We ran HSE on an oxygen divacancy (Va_O–Va_O) in monoclinic hafnium(IV) oxide (on the O site with 3 Hf neighbours at a mean 2.08 Å and the O site with 3 Hf neighbours at a mean 2.08 Å, net spin 1 μB at charge +3 and 0 μB at charge +2) (remark: the pair isn't bound at some charges; such energies were too low in their lab check) and found that its vertical optical emission energy, conduction band to defect, charge +3 before capture is 1.38 eV and its E_abs for electron photoemission to the conduction band from q = +2 (vertical) is 3.28 eV.